Calculated properties

Within HSE06+D3(BJ)-ATM, TiCs2BrI4Cl (Cm) (remark: doubtful: it includes the strain energy of another functional's geometry) is found to have an energy of mixing from Cs2TiBrI5 and Cs2TiBrCl5 in the I4mm structure of 9.508 meV/atom.
Within LDA, Ge substituting for As in Ga4P3As (P3m1) (1 in 4) (remark: doubtful) is found to have a net spin moment of the cell of 0.031 μB and a largest spin moment on one atom of 0.003 μB.
A neutral missing Zn atom (v_{Zn}) (site 2 of 2) in Zn3MgO4 (I-42m) (simulation box of 32 atoms) was studied in PBEsol, where its mean outward shift of the defect site's first shell of neighbours equals 0.276 Å and its largest shift of a host atom equals 0.276 Å.
A (010) surface slab of lanthanum orthoborate (t ≈ 8 Å, outermost O atoms replaced with S) was studied in PBEsol, where its electron affinity equals 3.4 eV.
Within PET-OMAD-S (machine-learned potential), a neutral Si vacancy (next to 3 Nb, 5 Si and 2 W) in NbW2Si6 (C222) (36-atom cell, from the pure elements) is found to have a formation energy of 1.5 eV.
Within LDA, an atomically thin sheet of Ga5InSe4S2 (Cm) (N = 2 layers) is found to have a hole mass (harmonic mean over directions) of 3.522 m_e.
RhVHf2 (P4/mmm) was studied in PBEsol, where its volume equals 17 Å³ per atom.
GaInSe2 (P-3m1) was studied in r2SCAN+D3(BJ), where its mean electron effective mass equals 0.12 electron masses.
Within HSEsol, thallium(I) metavanadate (Pbcm) is found to have a computed band gap of 3.9 eV.
Within LDA, a Cl-on-N substitution (Cl_{N}) in Zr3CN2 (P-3m1) (1 of 8 replaced) is found to have a density of states within about 0.4 eV of the Fermi level of 0.292 states/eV per atom.
Within HSE06@PBE, a (11-20) slab of zinc silicon nitride (P3m1) (film thickness 9.1 Å) is found to have an ionization potential of 6.1 eV.
Neutral Nb on the Ta site (Nb_{Ta}) in NbTaK2O6 (P4/mmm) (supercell size: 40 atoms, reference: pure elements) was studied in PBE (remark: doubtful: it includes the strain energy of another functional's geometry), where its formation energy equals 0.5 eV.
Within PBE+D3(BJ), VMoS2Se2 (P-6m2) is found to have a lattice constant a of 3.218 Å and a lattice constant c of 11.99 Å.
Within CHGNet 0.3.0 (machine-learned potential), a (010) slab of AlInN2 (Pmc2_1) (film thickness 17.4 Å) is found to have a surface energy of 0.8 J/m².
MgBaNa2PNO8 (P3) was studied in r2SCAN+rVV10 (remark: doubtful: it includes the strain energy of another functional's geometry), where its formation energy equals -2.2 eV per atom.
Within PBEsol, NbZr3Pb2Ba2O12 (I4mm) is found to have a formation energy of -2.8 eV per atom.
Within vdW-DF2, the (010) surface of TiVO4 (Cmmm) (6.6 Å film) is found to have a largest spin moment on one atom of 0.991 μB.
ZnMgGe2O6 (R3) was studied in PBE, where its computed band gap equals 3.0 eV.
The (010) surface of ReCoP (Pnma) (5.7 Å film) was studied in PBE, where its surface energy equals 2.3 J/m².
Within PET-OMat-S (machine-learned potential), zirconium titanate (Pc) is found to have a volume of 11 Å³ per atom.
Within PBE, the (100) surface of YIrCoSi2 (I-4m2) (6.0 Å film) is found to have a density of states within about 0.2 eV of the Fermi level of 0.720 states/eV per atom.
Within PBE, a (001) slab of MgSb2 (P2_1/m) (film thickness 8.4 Å) is found to have a surface energy of 0.4 J/m².
Ni2InBi (Pmn21) was studied in SevenNet-l3i5 (machine-learned potential) (remark: without LO-TO splitting), where its highest zone-center phonon frequency equals 199 cm⁻¹.
A (110) slab of Ni2CoFe (Pmmm) (film thickness 8.0 Å) was studied in PW91 (remark: doubtful: it includes the strain energy of another functional's geometry), where its surface energy equals 2.3 J/m².